Simulation summary

amorphous InGaZnO4, Zn atom (bonded to 5 O; 3.93 Å from the defect) at interstitial H (charge +1; as a hydroxyl; nearest metals Zn at 2.2 Å, In at 2.6 Å, Ga at 2.7 Å, In at 2.8 Å and Ga at 2.9 Å) by r2SCAN (remark: such values missed their lab check; a learned potential made the glass) => ⁶⁷Zn quadrupolar coupling constant C_Q 18.6 MHz, electric-field-gradient (EFG) asymmetry η 0.44